{"formula": "amorphous InZnO_x (In/Zn = 1/5)", "case": "Zn atom (bonded to 4 O; 3.40 Å from the defect) at an O vacancy (charge 0; the missing O was bonded to 4 Zn; nearest metals Zn at 1.6 Å, Zn at 1.7 Å, Zn at 1.8 Å, Zn at 2.5 Å and In at 3.0 Å)", "xc": "LAK on r2SCAN geometries", "remark": "such values missed their lab check; a learned potential made the glass; it may ionize in a larger cell", "QCC C_Q for Zn-67 [MHz]": 19.4}
{"formula": "amorphous GaZnO_x (Ga/Zn = 1/5)", "case": "Zn atom (bonded to 4 O; 3.85 Å from the defect) (the higher in coupling of 2 such) at an O vacancy (charge 0; the missing O was bonded to 4 Zn; nearest metals Zn at 1.3 Å, Zn at 1.7 Å, Zn at 1.8 Å, Zn at 2.9 Å and Zn at 3.5 Å)", "xc": "HSE06 on r2SCAN geometries", "remark": "such values missed their lab check; a learned potential made the glass", "QCC C_Q for Zn-67 [MHz]": 20.0}
{"formula": "amorphous GaZnO_x (Ga/Zn = 1/2)", "case": "Zn atom (bonded to 4 O; 3.30 Å from the defect) at an O vacancy holding one H (charge +1; as H on metal; the missing O was bonded to 2 Ga and 1 Zn; nearest metals Ga at 2.1 Å, Zn at 2.3 Å, Ga at 2.4 Å, Ga at 3.0 Å and Zn at 3.2 Å)", "xc": "r2SCAN", "remark": "such values missed their lab check; a learned potential made the glass; includes a lasting rearrangement of the glass; the sign means little, as η is near 1", "QCC C_Q for Zn-67 [MHz]": 18.0, "electric field gradient asymmetry parameter": 0.96}
{"formula": "amorphous GaZnO_x (Ga/Zn = 1/1)", "case": "Zn atom (bonded to 4 O at 1.91 to 2.11 Å), defect-free, quenched sample 4", "xc": "r2SCAN with semicore states", "remark": "such values missed their lab check; a learned potential made the glass", "QCC C_Q for Zn-67 [MHz]": -31.6}
{"formula": "amorphous In-Zn oxide (In:Zn = 1:2)", "case": "Zn atom (bonded to 4 O; 3.12 Å from the defect) at interstitial H (charge -1; as H on metal; nearest metals Zn at 1.6 Å, In at 1.8 Å, Zn at 2.4 Å, Zn at 2.9 Å and Zn at 3.1 Å)", "xc": "LAK on r2SCAN geometries", "remark": "such values missed their lab check; a learned potential made the glass; usually not the lowest form at this charge; the sign means little, as η is near 1", "QCC C_Q for Zn-67 [MHz]": 19.8}
{"formula": "amorphous InZnO_x (In/Zn = 1/3)", "case": "Zn atom (neighbours O at 1.94, 2.02 and 2.06 Å; H at 1.74 Å; nearest metal Zn at 2.75 Å; 1.74 Å from the defect) at an O vacancy holding one H (charge -1; as H on metal; the missing O was bonded to 1 In and 3 Zn; nearest metals Zn at 1.9 Å, Zn at 2.1 Å, Zn at 2.1 Å, In at 2.2 Å and Zn at 3.1 Å)", "xc": "r2SCAN", "remark": "such values missed their lab check; a learned potential made the glass; it may ionize in a larger cell; metals trap two of the electrons, and in HSE06 such forms are almost never as stable as charge +1", "QCC C_Q for Zn-67 [MHz]": -18.0, "electric field gradient asymmetry parameter": 0.27}
{"formula": "amorphous multicomponent oxide with In, Ga and Zn cations in a mole ratio of 1:3:6", "case": "Zn atom (bonded to 4 O at 1.92 to 2.05 Å), defect-free, quenched sample 8", "xc": "LAK on r2SCAN geometries", "remark": "such values missed their lab check; a learned potential made the glass", "QCC C_Q for Zn-67 [MHz]": 17.5}
{"formula": "amorphous multicomponent oxide with In, Ga and Zn cations in a mole ratio of 2:1:3", "case": "Zn atom (bonded to 4 O; to 5 O without the defect; 2.47 Å from the defect) at an O vacancy holding two H (charge 0; as two H on metals; the missing O was bonded to 3 In and 1 Zn; nearest metals In at 2.0 Å, In at 2.1 Å, Zn at 2.5 Å, In at 2.6 Å and Zn at 3.2 Å)", "xc": "LAK on r2SCAN geometries", "remark": "such values missed their lab check; a learned potential made the glass", "QCC C_Q for Zn-67 [MHz]": 21.7}